DFT results

GdCuGa3 (space group I4mm); r²SCAN+rVV10; crystal density 8.13 g/cm3; E_compound − E_competing phases -30 meV/atom; cohesive energy 4.05 eV atom⁻¹; DOS at the Fermi level 0.23 per eV per atom
IrKO6Rb2 (space group I4/m); r2SCAN; crystal density 4.79 g/cm3; cohesive energy 3.76 eV atom⁻¹
FLuSe (space group I4/mmm); r2SCAN; crystal density 6.37 g/cm3; E_compound − E_competing phases 45 meV/atom; cohesive energy 5.65 eV atom⁻¹
Ba2BiNdO6 (space group Fm-3m); PBE; crystal density 6.94 g/cm3
B6Cr4O15 (space group R3); r²SCAN+U; crystal density 3.21 g/cm3; E_compound − E_competing phases 28 meV/atom
MnNbRu2 (space group Fm-3m); r2SCAN; crystal density 9.82 g/cm3; cohesive energy 5.88 eV atom⁻¹; DOS at the Fermi level 0.77 per eV per atom
FeLa2LiO6 (space group R-3); r2SCAN; crystal density 6.47 g/cm3; E_compound − E_competing phases -91 meV/atom; cohesive energy 5.89 eV atom⁻¹
B6O (space group R-3m); PBE; crystal density 2.60 g/cm3; E_compound − E_competing phases -58 meV/atom; cohesive energy 6.50 eV atom⁻¹ [experimental value: density = 2.601 g/cm³]
Li4Pt5O12 (space group C2/c); r2SCAN; crystal density 8.40 g/cm3; E_compound − E_competing phases -9 meV/atom; cohesive energy 4.41 eV atom⁻¹
Ba2Co3O8Y (space group P4/mmm); r2SCAN; crystal density 6.33 g/cm3
Be10B3C2 (space group I4/mmm); r2SCAN; crystal density 2.18 g/cm3; cohesive energy 4.83 eV atom⁻¹; DOS at the Fermi level 0.16 per eV per atom
rock-salt BiGd; r²SCAN+rVV10; crystal density 9.52 g/cm3; E_compound − E_competing phases -192 meV/atom; cohesive energy 4.52 eV atom⁻¹; DOS at the Fermi level 0.12 per eV per atom